Computed values

cubic Ti2Co (space group No. 227) by r2SCAN -> volume 14.6 Å3/atom
tetragonal Ba4Sr2Bi2O11 (space group No. 87) by r2SCAN -> volume 17.7 Å3/atom
trigonal Sr6La2NiC (space group No. 164) by r2SCAN -> volume 41.1 Å3/atom
rhombohedral Rh3Te8 (space group No. 148) by PBE -> volume 25.2 Å3/atom